{"formula": "the gas-phase dissociative electron attachment e⁻ + Ru(CO)5 → Ru(CO)4⁻ + CO", "xc": "B2GP-PLYP-D3(BJ)//ωB97X-D3(BJ)", "remark": "not checked against measurements", "reaction threshold energy from thermochemistry at 0 K [eV]": -0.54}
{"formula": "gas-phase reaction e + MoBr2(CO) → CO⁺ + MoBr2 + 2e", "xc": "PBE0-D3(BJ)//ωB97X-D3(BJ)", "remark": "not checked against measurements", "reaction threshold energy from thermochemistry at 0 K [eV]": 15.23}
{"formula": "the gas-phase dissociative ionization e⁻ + SiH2(OtBu) → SiH2⁺ + OtBu + 2 e⁻", "xc": "r2SCAN-D4//ωB97X-D3(BJ)", "remark": "not checked against measurements", "reaction threshold energy from thermochemistry at 0 K [eV]": 12.78}
{"formula": "the gas-phase ion-pair formation e⁻ + V(iPr)Cl3 → V(iPr)Cl2⁺ + Cl⁻ + e⁻", "xc": "ωB97M-V//ωB97X-D3(BJ)", "remark": "not checked against measurements", "reaction threshold energy from thermochemistry at 0 K [eV]": 7.81}
{"formula": "the gas-phase dissociative ionization e⁻ + Sb(SiMe3)2 → Sb(SiMe3)⁺ (rearranged) + SiMe3 + 2 e⁻", "xc": "B2GP-PLYP-D3(BJ)//ωB97X-D3(BJ)", "remark": "not checked against measurements", "reaction threshold energy from thermochemistry at 0 K [eV]": 10.19}
{"formula": "the gas-phase ion-pair formation e⁻ + WH2Cl → WH2⁺ (rearranged) + Cl⁻ + e⁻", "xc": "ωB97M-V//ωB97X-D3(BJ)", "remark": "not checked against measurements", "reaction threshold energy from thermochemistry at 0 K [eV]": 9.24}
{"formula": "BO(g) + e⁻ → B⁻(g) + O(g)", "xc": "r2SCAN-D4//ωB97X-D3(BJ)", "remark": "not checked against measurements", "reaction threshold energy from thermochemistry at 0 K [eV]": 8.00}
{"formula": "the gas-phase dissociative ionization e⁻ + PH2(NCO) → PH2 + NCO⁺ + 2 e⁻", "xc": "r2SCAN-D4//ωB97X-D3(BJ)", "remark": "not checked against measurements", "reaction threshold energy from thermochemistry at 0 K [eV]": 15.12}
{"formula": "gas-phase dissociative electron attachment e⁻ + MoCp2(OH)2 → MoCp2(OH)⁻ + OH", "xc": "B2GP-PLYP-D3(BJ)//ωB97X-D3(BJ)", "remark": "not checked against measurements", "reaction threshold energy from thermochemistry at 0 K [eV]": 2.20}
{"formula": "reaction InH3(CO)(g) + e⁻ → InH2(CO)⁺(g) + H⁻(g) + e⁻", "xc": "ωB97M-V//ωB97X-D3(BJ)", "remark": "not checked against measurements", "reaction threshold energy from thermochemistry at 0 K [eV]": 8.65}
{"formula": "gas-phase dissociative ionization e⁻ + SiF2(NHtBu) → SiF2⁺ + NHtBu + 2 e⁻", "xc": "B2GP-PLYP-D3(BJ)//ωB97X-D3(BJ)", "remark": "not checked against measurements", "reaction threshold energy from thermochemistry at 0 K [eV]": 13.03}
{"formula": "the gas-phase dissociative ionization e⁻ + ReOCl2 → ReCl2⁺ + O + 2 e⁻", "xc": "ωB97M-V//ωB97X-D3(BJ)", "remark": "not checked against measurements", "reaction threshold energy from thermochemistry at 0 K [eV]": 15.33}
{"formula": "gas-phase DEA reaction e⁻ + LiI → Li + I⁻", "xc": "PBE0-D3(BJ)//ωB97X-D3(BJ)", "remark": "not checked against measurements", "reaction threshold energy from thermochemistry at 0 K [eV]": 0.43}
{"formula": "reaction MgClBr(g) + e⁻ → MgCl⁺(g) + Br⁻(g) + e⁻", "xc": "CCSD(T)//ωB97X-D3(BJ)", "remark": "not checked against measurements", "reaction threshold energy from thermochemistry at 0 K [eV]": 8.55}
{"formula": "gas-phase dissociative ionization e⁻ + SiMe3I → SiMe3⁺ + I + 2 e⁻", "xc": "ωB97M-V//ωB97X-D3(BJ)", "remark": "not checked against measurements", "reaction threshold energy from thermochemistry at 0 K [eV]": 9.59}
{"formula": "gas-phase dissociative electron attachment e⁻ + IrMeCl → IrCl⁻ + CH3", "xc": "CCSD(T)//ωB97X-D3(BJ)", "remark": "not checked against measurements; a ground state's spin is unsure", "reaction threshold energy from thermochemistry at 0 K [eV]": 0.69}
{"formula": "gas-phase ion-pair formation e⁻ + TaF5(thf) → TaF5⁻ + THF⁺ + e⁻", "case": "thf: tetrahydrofuran", "xc": "ωB97M-V//ωB97X-D3(BJ)", "remark": "not checked against measurements", "reaction threshold energy from thermochemistry at 0 K [eV]": 9.36}
{"formula": "the gas-phase ion-pair formation e⁻ + SO2F2 → SOF2⁺ + O⁻ + e⁻", "xc": "B2GP-PLYP-D3(BJ)//ωB97X-D3(BJ)", "remark": "not checked against measurements", "reaction threshold energy from thermochemistry at 0 K [eV]": 14.90}
{"formula": "electron-induced loss of a singly charged chlorine cation from gas-phase HfH2Cl2 leaving neutral HfH2Cl and 2 free electrons", "xc": "PBE0-D3(BJ)//ωB97X-D3(BJ)", "remark": "not checked against measurements", "reaction threshold energy from thermochemistry at 0 K [eV]": 18.44}
{"formula": "the gas-phase dissociative ionization e⁻ + Pd(hfac)2 → Pd(hfac)⁺ + hfac + 2 e⁻", "case": "hfac: hexafluoroacetylacetonato", "xc": "PBE0-D3(BJ)//ωB97X-D3(BJ)", "remark": "not checked against measurements", "reaction threshold energy from thermochemistry at 0 K [eV]": 12.19}
{"formula": "BiI(g) + e⁻ → Bi⁻(g) + I(g)", "xc": "B2GP-PLYP-D3(BJ)//ωB97X-D3(BJ)", "remark": "not checked against measurements", "reaction threshold energy from thermochemistry at 0 K [eV]": 1.13}
{"formula": "the gas-phase ion-pair formation e⁻ + TaEtCl4 → TaEtCl3⁺ (rearranged) + Cl⁻ + e⁻", "xc": "r2SCAN-D4//ωB97X-D3(BJ)", "remark": "not checked against measurements", "reaction threshold energy from thermochemistry at 0 K [eV]": 6.95}
{"formula": "gas-phase dissociative ionization e⁻ + Nb(NtBu)F3 → Nb(NtBu)F2⁺ + F + 2 e⁻", "xc": "r2SCAN-D4//ωB97X-D3(BJ)", "remark": "not checked against measurements", "reaction threshold energy from thermochemistry at 0 K [eV]": 13.78}
{"formula": "dissociative electron capture by gaseous CBr2I2 to give CBrI2 + Br⁻", "xc": "r2SCAN-D4//ωB97X-D3(BJ)", "remark": "not checked against measurements", "reaction threshold energy from thermochemistry at 0 K [eV]": -1.30}
{"formula": "electron-induced loss of a singly charged fluorine cation from gas-phase SeO2F leaving neutral SeO2 and 2 free electrons", "xc": "r2SCAN-D4//ωB97X-D3(BJ)", "remark": "not checked against measurements", "reaction threshold energy from thermochemistry at 0 K [eV]": 19.59}
{"formula": "electron-induced loss of a singly charged chlorine cation from gas-phase BFCl2 leaving neutral BFCl and 2 free electrons", "xc": "r2SCAN-D4//ωB97X-D3(BJ)", "remark": "not checked against measurements", "reaction threshold energy from thermochemistry at 0 K [eV]": 18.07}
{"formula": "gas-phase ion-pair formation e⁻ + MoCp(allyl) → MoCp⁺ + allyl⁻ + e⁻", "xc": "r2SCAN-D4//ωB97X-D3(BJ)", "remark": "not checked against measurements; a ground state's spin is unsure", "reaction threshold energy from thermochemistry at 0 K [eV]": 9.02}
{"formula": "the gas-phase dissociative electron attachment e⁻ + SiOCl2 → SiOCl⁻ + Cl", "xc": "ωB97M-V//ωB97X-D3(BJ)", "remark": "not checked against measurements", "reaction threshold energy from thermochemistry at 0 K [eV]": 1.12}
{"formula": "gas-phase dissociative ionization e⁻ + Si2H5(NiPr2) → SiH3SiH2N(CH(CH3)2)CHCH3⁺ + CH3 + 2 e⁻", "case": "parent molecule: (diisopropylamino)disilane", "xc": "B2GP-PLYP-D3(BJ)//ωB97X-D3(BJ)", "remark": "not checked against measurements", "reaction threshold energy from thermochemistry at 0 K [eV]": 8.31}
{"formula": "gas-phase dissociative electron attachment e⁻ + SiMe(OSiH3) → SiMe⁻ + SiH3O", "xc": "ωB97M-V//ωB97X-D3(BJ)", "remark": "not checked against measurements", "reaction threshold energy from thermochemistry at 0 K [eV]": 4.72}
{"formula": "dissociative electron capture by gaseous WFCl4 to give WFCl3 + Cl⁻", "xc": "B2GP-PLYP-D3(BJ)//ωB97X-D3(BJ)", "remark": "not checked against measurements", "reaction threshold energy from thermochemistry at 0 K [eV]": -0.36}
{"formula": "dissociative electron ionisation of an isolated ClNO molecule into NO⁺, atomic chlorine and 2 outgoing electrons", "xc": "ωB97M-V//ωB97X-D3(BJ)", "remark": "not checked against measurements", "reaction threshold energy from thermochemistry at 0 K [eV]": 10.89}